Calculated properties

- C2CuSc2 (space group C2/m), -3% axial strain in the [001] direction: DFT (PBEsol) density of states N(E) averaged over approximately EF ± 0.2 eV 0.416 states/eV per atom, strain energy 3.033 meV/atom, stress along the uniaxial loading direction (positive for tension) -2.407 GPa
- Fe6Ga2N (space group Fm-3m): DFT (PBEsol) V/N 10.6 Å³/atom
- CCl2La2 (space group P-3m1): PBEsol+U+SOC electron effective mass 0.52 mₑ
- Ni2GeO4 (space group Fd-3m), at 2.5 GPa: rigid-ion Morse (force field) V/N 10.0 Å³/atom